With rev-vdW-DF2, we obtain for Ge₂SSe in No. 11 (+2.4% biaxial strain in the (001) plane) an average electron effective mass of 0.28 m0.
With PBE+D3(BJ), we obtain for W4Se7S in Cm (-2% biaxial strain in the (001) plane) (remark: doubtful) an average electron effective mass of 0.42 m0.
With PBEsol, we obtain for barium yttrium niobate in No. 225 (-4.5% uniaxial strain along [111]) an average electron effective mass of 0.60 m0.
Calculations on Ge₂SeSO₆ in No. 6 with PBEsol yield an average electron effective mass of 0.67 m0.
Calculations on scandium orthotantalate in No. 115 with PBEsol (remark: doubtful) yield an average electron effective mass of 0.65 m0.
With GLLB-SC, we obtain for hexagonal yttrium sesquioxide in No. 164 (at 10 GPa) an average electron effective mass of 0.91 m0.
With PBE, we obtain for W₃MoO₁₂ in No. 25 (+2.4% uniaxial strain along [010]) (remark: doubtful) an average electron effective mass of 0.24 m0.
Calculations on Ag₃Cu₂Cl₅ in No. 12 with PBEsol yield an average electron effective mass of 0.37 m0.